First-principles data

DFT (r2SCAN) run on O_i point defect near the interface of a-ZrO2 on a-Al2O3, inside the amorphous Al2O3 film, 2.6 Å off interface 2, +2 state bonded to 2 aluminum and 1 oxygen, -2 state bonded to 3 aluminum (remark: one site in one model; a metastable level in HSE06; the defect moves or rebonds away from this site; its depth differs with its charge; the same calculation in HSE06 missed its lab check) finished: transition level above valence band of amorphous ZrO2 (0/-1) = 1.18 eV